Simulation summary

formula & system & functional & remark & result \\
\hline
c-Si & defect pair of Sn at a substitutional site and interstitial Na (Sn_Si–Na_i), charge +1, atom: Na with 9 Si at 2.51 to 2.80 Å and 1 Sn at 2.83 Å, part of the defect & HSE06 ΔSCF on r2SCAN geometries & such values missed their lab check, which had only other elements; one k-point can split like atoms by about 0.3 eV & Na 1s core-level shift with respect to the sodium interstitial in the +1 charge state 0.01 eV \\
surface decomposition of SiH3OCH3* to SiH2OCH3* + H* on the Si termination of NbSi2(10-12) & - & harmonic transition-state theory on RPBE//rev-vdW-DF2 & - & base-10 logarithm of the forward reaction rate constant in s⁻¹ at 200 °C 13.0; base-10 logarithm of the forward reaction rate constant in s⁻¹ at 300 °C 13.1; base-10 logarithm of the forward reaction rate constant in s⁻¹ at 400 °C 13.1; log10 of the reaction probability per incident gas molecule at 300 °C -3.1 \\
a 4-atom Rh cluster on bare β-Mo2N(001) & lowest flat-lying form & GGA-PBEsol & - & shortest Rh-Rh bond length in the cluster 2.67 Å; nearest-neighbor distance to a surface N atom 1.89 Å; total Bader charge of the cluster -1.86 e; sum of the Hirshfeld spin moments of the cluster atoms 0.0 μ_B; adhesion energy from a single-point free-cluster reference at the supported geometry (positive if bound) 17.11 eV \\
BPSG with an atomic ratio B:P:Si = 3:2:14 (modeled as Si28B6P4O75) & one HF molecule, guest at the saddle point, in the migration bottleneck of one glass model, centred 2.22 Å from the nearest atom before gas insertion, tightest contact H to O 2.35 Å & r2SCAN+rVV10 & the glass is a bond-switching model; for the intact gas, which may also react with the glass & guest harm. vib. freq. (highest, glass fixed) 3980 cm-1; 2nd highest harmonic frequency of the guest (host atoms fixed) 380 cm-1; 3rd largest harmonic wavenumber of the guest species with the host immobilized 180 cm-1; 4th highest guest harmonic frequency in the frozen-host approximation 120 cm-1; 5th highest guest harmonic frequency in the frozen-host approximation 70 cm-1 \\
a free-standing (111) film of 2 cation layers cut from monoclinic (P21/c) HfO2 & with 4 × (O replaced by 2 F) on each face per 49 Å² cell & r2SCAN+rVV10 & not checked against measurements; it may have no barrier to the lower form; only metastable & effective CN in cation plane 1, numbered from the surface inward and averaged over both faces 6.3 \\
thermal ALD of NiSi2 on Si-terminated NiSi2(111) from Ni(iPr-dad)2, then Si2Cl6, then H2 & doses: 10 Pa for 2 s then 100 Pa for 10 s then 100 Pa for 10 s, with 5 s purges, iPr-dad: 1,4-diisopropyl-1,4-diazabutadiene & a mean-field microkinetic model on rev-vdW-DF2 (worse than guessing on published processes) & this model missed its lab check; growth from the precursor alone may be false; the model has no sink for the precursor's carbon, so any that stays limits growth; no growth of NiSi2, with solid Si3N4 favoured; that may be false, as this functional puts deposition too far uphill & net GPC (Ni, 100 °C) 0.00 atoms/nm²; net GPC (Si, 100 °C) 0.00 atoms/nm² \\
(2×2) phase of fcc-site O on Ir(111) at 1/4 ML coverage & C atom (bonded to 2 H, C and S) of intact adsorbed BuSH, adsorption density 0.98 nm⁻² & RPBE ΔSCF on r2SCAN+rVV10 geometries & not checked against measurements & core-level C 1s binding-energy shift (relative to C bonded to 2 H, C and S in gaseous BuSH, after adding the adsorbate-free surface's work function) -1.02 eV \\
an isolated pair of neutral Ca and Rb atoms & lowest electronic state found, head-on collision, by centre-of-mass energy & scalar-relativistic CCSD(T) & not checked against measurements & classical turning point at 1 eV 2.990 Å; classical turning point at 3 eV 2.396 Å; classical turning point at 10 eV 1.854 Å; classical turning point at 30 eV 1.470 Å; classical turning point at 100 eV 1.102 Å; classical turning point at 300 eV 0.817 Å \\
the reaction CH2CCCHCHC* → CHCCCHCHC* + H* on Rh(211) & - & harmonic transition-state theory on optB88-vdW//rev-vdW-DF2 & the same calculation in rev-vdW-DF2 missed its lab check on barriers & base-10 logarithm of the forward reaction rate constant in s⁻¹ at 200 °C 6.9; base-10 logarithm of the forward reaction rate constant in s⁻¹ at 300 °C 8.0; base-10 logarithm of the forward reaction rate constant in s⁻¹ at 400 °C 8.8; log10 kb (s⁻¹ per site, unit coverages) at 300 °C 5.8 \\
bixbyite In2O3 & Fe on the In site (Fe_In), ground-state configuration in each charge state & HSE & the supercell may bias an open shell's anisotropy; not checked against measurements & ε(+1/0) − E_VBM at ΔV/V = -1.5% (hydrostatic) 0.770 eV; ε(+1/0) − E_VBM at ΔV/V = +1.5% (hydrostatic) 0.743 eV; charge transition level ε(+1/0) relative to the VBM at -2% biaxial strain in the (001) plane, most favorable defect orientation 0.756 eV; charge transition level ε(+1/0) relative to the VBM at +2% biaxial strain in the (001) plane, most favorable defect orientation 0.735 eV; ε(+1/0) − E_VBM for the lowest-energy orientation under [110] uniaxial stress at -1% strain 0.797 eV; ε(+1/0) − E_VBM for the lowest-energy orientation under [110] uniaxial stress at +1% strain 0.792 eV \\
H_i in amorphous InGaZnO4 with a low mass density of 5.24 g/cm³ & 168-atom cell, configuration 3 & r2SCAN + transition-state theory & a learned potential made the glass; the activation energy is too high, to judge by measurements & log10 of the defect diffusion coefficient in cm²/s for charge state +1 at 100 °C -16.2; log10 of the defect diffusion coefficient in cm²/s for charge state +1 at 200 °C -13.5; log10 of the defect diffusion coefficient in cm²/s for charge state +1 at 300 °C -11.7; log10 of the defect diffusion coefficient in cm²/s for charge state +1 at 400 °C -10.4 \\
amorphous mixed oxide of indium, gallium and zinc in the atomic proportions 2:1:1 & Zn atom (neighbours O at 1.94, 1.98 and 1.98 Å; H at 1.61 Å; nearest metal Zn at 2.82 Å; 1.61 Å from the defect) at interstitial H (charge -1; as H on metal; nearest metals Zn at 1.6 Å, Zn at 1.7 Å, In at 2.6 Å, Ga at 2.9 Å and Zn at 3.2 Å) & HSE06 ΔSCF on r2SCAN geometries & not checked against measurements; a learned potential made the glass; usually not the lowest form at this charge; includes a lasting rearrangement of the glass; without the cell's charged background, about 0.2 eV higher per unit of positive charge & Zn 2p BE shift vs. mean Zn BE of the defect-free film 0.27 eV \\